Calculated properties

Task: estimate the PBEsol on HSE06 geometries result for the (Zn_{Al} + V_{Al}) complex in wurtzite aluminium nitride [P6₃mc] (charge -1, spin 3/2, about Cs symmetry, nucleus: Zn with 4 N at 1.97 to 2.03 Å, part of the defect, 1.97 Å from the atom with the most spin).
Answer: quadrupole coupling constant of ⁶⁷Zn -3.74 MHz and net unpaired spin inside the atomic Voronoi polyhedron 0.032 electrons

Task: estimate the r2SCAN on HSE06 geometries result for potassium on the zinc site in ZnO (zinc monoxide) (charge 0, spin 1/2, about Cs symmetry, nucleus: Zn with 4 O at 1.95 to 1.98 Å, 3.32 Å from the atom with the most spin).
Answer: quadrupole coupling constant of ⁶⁷Zn -2.18 MHz and net unpaired spin inside the atomic Voronoi polyhedron 0.002 electrons